DFT results

Q: What does HSE06 on r2SCAN+rVV10 geometries give for monolayer In2Te3 in the α-In2Se3 structure (polar start, lower cation fourfold and upper cation sixfold coordinated, relaxed) (remark: not checked against measurements)?
A: The out-of-plane 2D polarization (positive upward) is -9.11 pC/m and the electrostatic potential step (vacuum above minus below) is -1.029 V.